First-principles data

formula; case; theory; remark; result
amorphous SiO₂ surface at a coverage of 4.1 OH per nm²; "C atom (in C3H8HfN; bonded to 2 H, N and C) of the adsorbed product of the step O-H* + (O)2Hf(NEtMe)2* → (O)3Hf(NEtMe)* + HNEtMe (earlier: Hf(NEtMe)4 binds at O-H and loses NEtMe as HNEtMe, then the grafted group loses NEtMe as HNEtMe to another O-H), 0.69 nm⁻² coverage"; PBEsol ΔSCF on r²SCAN+rVV10 geometries; "its lab check passed, but had no case like this; one small patch, and a learned potential made the glass; the surface is metastable, as it has a lower form; the product may have lower forms"; core-level C 1s binding energy (from the vacuum level of the adsorbate-free surface, calibrated to one measured line) 291.35 eV
pristine surface of amorphous InGaZnO₄; "C atom (in C2H6N; bonded to 3 H and N; one of 2 alike) of the adsorbed product of the step Ta(NMe2)5 → Ta(NMe2)4* + NMe2*, 0.86 nm⁻² coverage"; PBEsol ΔSCF on r²SCAN+rVV10 geometries; "its lab check passed, but had no case like this; one small patch, and a learned potential made the glass; the product may have lower forms"; core-level C 1s binding energy (from the vacuum level of the adsorbate-free surface, calibrated to one measured line) 291.00 eV
bare Si(100) p(2×2) surface with tilted dimers; "C atom (in CH3; bonded to 3 H, and to Si of the surface; one of 2 alike) of reacted InMe3 (split into CH3In (on Si) and 2 × CH3 (on Si)), 0.85 nm⁻² coverage"; r²SCAN ΔSCF on r²SCAN+rVV10 geometries; "its lab check passed, but had no case like this; other products may be lower"; core-level C 1s binding energy (from the vacuum level of the adsorbate-free surface, calibrated to one measured line) 289.00 eV
gaseous (hexafluoroacetylacetonato)(vinyltrimethylsilane)copper (Cu(hfac)(vtms)); "C atom (bonded to O and 2 C; one of 2 alike), isolated gas-phase molecule"; RPBE ΔSCF on r²SCAN+rVV10 geometries; its lab check passed, but lacked some of these elements; "core-level C 1s binding energy (from the vacuum level, calibrated to one measured line) 292.94 eV; core-level C 1s binding-energy shift (relative to C bonded to 4 H in gaseous CH4) 2.10 eV"